First-principles data

LAK on r2SCAN geometries predicts that an In atom (bonded to 6 O; 3.82 Å from the defect) at interstitial H (charge -1; as H on metal; nearest metals Zn at 1.6 Å, In at 2.0 Å, In at 3.3 Å, In at 3.3 Å and Zn at 3.4 Å) in amorphous In-Ga-Zn oxide (In:Ga:Zn = 5:1:6) (remark: such values missed their lab check, which had only other elements; a learned potential made the glass; usually not the lowest form at this charge) has a C_Q(¹¹⁵In) of 172 MHz.

LAK on r2SCAN geometries predicts that an In atom (neighbours O at 2.08, 2.12, 2.12, 2.23 and 2.31 Å; nearest metal Ga at 3.03 Å; 2.24 Å from the defect) at an O vacancy (charge +2; the missing O was bonded to 1 In, 1 Ga and 1 Zn; nearest metals In at 2.2 Å, Ga at 2.5 Å, Zn at 2.7 Å, Zn at 2.7 Å and In at 3.5 Å) in amorphous In-Ga-Zn oxide (In:Ga:Zn = 3:2:1) (remark: such values missed their lab check, which had only other elements; a learned potential made the glass) has a C_Q(¹¹⁵In) of -246 MHz and an electric field gradient asymmetry parameter of 0.40.

r²SCAN gives an In atom (bonded to 5 O; 3.64 Å from the defect) at interstitial H (charge +1; as a hydroxyl; nearest metals Zn at 2.3 Å, In at 2.6 Å, In at 2.7 Å, In at 2.8 Å and In at 3.0 Å) in a-In-Zn-O (cation ratio In:Zn = 2:1) (remark: such values missed their lab check, which had only other elements; a learned potential made the glass) a C_Q(¹¹⁵In) of 179 MHz and an electric field gradient asymmetry parameter of 0.49.

r²SCAN gives an In atom (bonded to 6 O; 2.57 Å from the defect) at interstitial H (charge -1; as a hydroxyl; nearest metals Zn at 2.3 Å, Zn at 2.4 Å, In at 2.6 Å, Ga at 2.6 Å and Ga at 2.7 Å) in amorphous In-Ga-Zn oxide (In:Ga:Zn = 2:3:1) (remark: such values missed their lab check, which had only other elements; a learned potential made the glass; metals trap two of the electrons, and in HSE06 such forms are almost never as stable as charge +1; includes a lasting rearrangement of the glass) a C_Q(¹¹⁵In) of -115 MHz and an electric field gradient asymmetry parameter of 0.88.

LAK on r2SCAN geometries predicts that an In atom (with a share of the trapped electrons; neighbours O at 2.10, 2.17 and 2.24 Å; nearest metal In at 2.78 Å; 3.39 Å from the defect) at an O vacancy holding one H (charge -1; as H on metal; the missing O was bonded to 3 In; nearest metals In at 1.9 Å, In at 2.0 Å, In at 3.4 Å, In at 3.5 Å and Zn at 3.5 Å) in a-In-Zn-O (cation ratio In:Zn = 5:1) (remark: such values missed their lab check, which had only other elements; a learned potential made the glass; it may ionize in a larger cell; metals trap two of the electrons, and in HSE06 such forms are almost never as stable as charge +1; the sign means little, as η is near 1) has a C_Q(¹¹⁵In) of -431 MHz and an electric field gradient asymmetry parameter of 0.92.

LAK on r2SCAN geometries predicts that an In atom (neighbours O at 2.11, 2.14, 2.27, 2.28 and 2.37 Å; H at 1.84 Å; nearest metal Ga at 3.30 Å; 1.84 Å from the defect) at interstitial H (charge -1; as H on metal; nearest metals In at 1.8 Å, In at 2.1 Å, In at 2.8 Å, In at 2.9 Å and In at 3.5 Å) in a-In-Ga-O (cation ratio In:Ga = 3:1) (remark: such values missed their lab check, which had only other elements; a learned potential made the glass; usually not the lowest form at this charge; the sign means little, as η is near 1) has a C_Q(¹¹⁵In) of 239 MHz and an electric field gradient asymmetry parameter of 0.92.

HSE06 on r2SCAN geometries gives an In atom (bonded to 7 O; 3.99 Å from the defect) at interstitial H (charge -1; as H on metal; nearest metals In at 1.8 Å, In at 1.8 Å, Ga at 3.0 Å, Ga at 3.1 Å and In at 3.3 Å) in a-In-Ga-O (cation ratio In:Ga = 2:1) (remark: such values missed their lab check, which had only other elements; a learned potential made the glass; usually not the lowest form at this charge) a C_Q(¹¹⁵In) of -154 MHz.

HSE06 on r2SCAN geometries gives an In atom (bonded to 5 O and 1 H; to 6 O without the defect; 2.20 Å from the defect) at interstitial H (charge -1; as H on metal; nearest metals In at 2.1 Å, In at 2.2 Å, In at 2.4 Å, In at 2.5 Å and In at 3.2 Å) in amorphous In2O3 (remark: such values missed their lab check, which had only other elements; a learned potential made the glass; usually not the lowest form at this charge; includes a lasting rearrangement of the glass) a C_Q(¹¹⁵In) of -206 MHz.

LAK on r2SCAN geometries predicts that an In atom (bonded to 5 O; to 6 O without the defect; 2.29 Å from the defect) at an O vacancy holding one H (charge +1; as H on metal; the missing O was bonded to 1 In, 1 Ga and 1 Zn; nearest metals Ga at 1.7 Å, Zn at 1.8 Å, In at 2.3 Å, Zn at 3.4 Å and In at 3.5 Å) in a-InGaZnO (In:Ga:Zn = 5:1:3) (remark: such values missed their lab check, which had only other elements; a learned potential made the glass) has a C_Q(¹¹⁵In) of 265 MHz.

HSE06 on r2SCAN geometries predicts that an In atom (bonded to 6 O; 3.76 Å from the defect) at an O vacancy (charge 0; the missing O was bonded to 1 Ga and 3 Zn; nearest metals Zn at 1.2 Å, Ga at 1.9 Å, Zn at 2.3 Å, Zn at 2.6 Å and Zn at 3.6 Å) in amorphous In-Ga-Zn oxide (In:Ga:Zn = 2:1:2) (remark: such values missed their lab check, which had only other elements; a learned potential made the glass) has a C_Q(¹¹⁵In) of 233 MHz.

HSE06 on r2SCAN geometries predicts that an In atom (neighbours O at 2.01, 2.05, 2.09, 2.18 and 2.37 Å; nearest metal Ga at 3.20 Å; 2.63 Å from the defect) at interstitial H (charge +1; as a hydroxyl; nearest metals Ga at 2.4 Å, Zn at 2.5 Å, In at 2.6 Å, In at 2.8 Å and Zn at 3.4 Å) in a-InGaZnO (In:Ga:Zn = 1:4:1) (remark: such values missed their lab check, which had only other elements; a learned potential made the glass; the sign means little, as η is near 1) has a C_Q(¹¹⁵In) of -212 MHz and an electric field gradient asymmetry parameter of 0.99.

r²SCAN gives an In atom (bonded to 6 O; 3.97 Å from the defect) at an O vacancy (charge +2; the missing O was bonded to 2 In and 1 Zn; nearest metals Zn at 2.4 Å, Zn at 2.6 Å, In at 2.7 Å, In at 3.0 Å and In at 3.1 Å) in a-InGaZnO (In:Ga:Zn = 2:1:3) (remark: such values missed their lab check, which had only other elements; a learned potential made the glass) a C_Q(¹¹⁵In) of 190 MHz and an electric field gradient asymmetry parameter of 0.42.

r²SCAN gives an In atom (bonded to 5 O; 3.54 Å from the defect) (the lower in coupling of 2 such) at an O vacancy (charge 0; the missing O was bonded to 3 In and 1 Ga; nearest metals Ga at 1.7 Å, In at 1.9 Å, In at 2.4 Å, In at 2.9 Å and In at 3.5 Å) in a-InGaZnO (In:Ga:Zn = 10:1:1) (remark: such values missed their lab check, which had only other elements; a learned potential made the glass) a C_Q(¹¹⁵In) of -351 MHz and an electric field gradient asymmetry parameter of 0.54.

r²SCAN gives an In atom (bonded to 6 O at 2.06 to 2.32 Å) in a-InGaZnO (In:Ga:Zn = 3:1:1) (quenched structure 6, no defects) (remark: such values missed their lab check, which had only other elements; a learned potential made the glass) a C_Q(¹¹⁵In) of -307 MHz and an electric field gradient asymmetry parameter of 0.45.

r²SCAN predicts that an In atom (bonded to 5 O; 3.66 Å from the defect) at interstitial H (charge -1; as H on metal; nearest metals Zn at 1.7 Å, In at 1.9 Å, Zn at 2.9 Å, Zn at 3.3 Å and Zn at 3.4 Å) in amorphous In-Zn oxide (In:Zn = 1:1) (remark: such values missed their lab check, which had only other elements; a learned potential made the glass; usually not the lowest form at this charge; includes a lasting rearrangement of the glass) has a C_Q(¹¹⁵In) of -203 MHz and an electric field gradient asymmetry parameter of 0.80.

r²SCAN predicts that an In atom (bonded to 5 O; 3.83 Å from the defect) at an O vacancy (charge +2; the missing O was bonded to 4 Zn; nearest metals Zn at 1.9 Å, Zn at 2.2 Å, Zn at 2.5 Å, Zn at 2.5 Å and Zn at 3.3 Å) in a-In-Zn-O (cation ratio In:Zn = 1:5) (remark: such values missed their lab check, which had only other elements; a learned potential made the glass) has a C_Q(¹¹⁵In) of 359 MHz and an electric field gradient asymmetry parameter of 0.28.